Computed values

Calculations on WGeSi(100) (space group Ibam) (12.0 Å slab) with MACE-MPA-0 (machine-learned potential) yield a γ_surf of 1.72 J/m2. With DFT (LDA), we obtain for TiP-type zirconium monoarsenide(11-20) (space group P6_3/mmc) (5.7 Å slab) (remark: doubtful: it includes the strain energy of another functional's geometry) a γ_surf of 1.77 J/m2. Calculations on C11b Hf2Cu(001) (16.8 Å slab) with DFT-PBE yield a γ_surf of 2.59 J/m2. Calculations on the (0001) surface of beta-Ge3N4 (space group P63/m) (6.2 Å film) with PBE+D3 (remark: doubtful: it includes the strain energy of another functional's geometry) yield a γ_surf of 2.07 J/m2. Calculations on ScAlN2(010) (space group Cm) (10.1 Å slab) with DFT-PBE yield a γ_surf of 1.58 J/m2. With DFT-PBE, we obtain for Pd2GeSi(100) (space group Pmn2_1) (5.2 Å slab) (remark: doubtful: it includes the strain energy of another functional's geometry) a γ_surf of 1.14 J/m2. Calculations on Fe2CoNi(110) (space group Pmmm) (6.2 Å slab) with DFT-PBEsol (remark: doubtful: it includes the strain energy of another functional's geometry) yield a γ_surf of 2.75 J/m2. Calculations on Zr2Rh(101) (space group I4/mcm) (10.5 Å slab) with DFT (LDA) (remark: doubtful: it includes the strain energy of another functional's geometry) yield a γ_surf of 2.01 J/m2. Calculations on Ni2GeSi(010) (space group Pmc2_1) (16.9 Å slab) with r2SCAN+rVV10 yield a γ_surf of 2.45 J/m2. Calculations on the (110) surface of rock-salt AgCl (space group Fm-3m) (11.9 Å film) with RPBE (remark: doubtful: it includes the strain energy of another functional's geometry) yield a γ_surf of 0.12 J/m2. Calculations on the (10-10) surface of HfSiC2 (space group P63mc) (11.7 Å film) with PET-OMat-S+D3(BJ) (machine-learned potential) yield a γ_surf of 1.42 J/m2. Calculations on VW(100) (space group Cmmm) (6.2 Å slab) with DFT-PBE yield a γ_surf of 3.56 J/m2.